First-principles data

compound  functional  remark  lowest hopping diffusion barrier [eV]
a single Cu adatom on Cu(111) with Ni in a quarter of its top layer  PBEsol  not checked against measurements; the added element's arrangement is assumed  0.195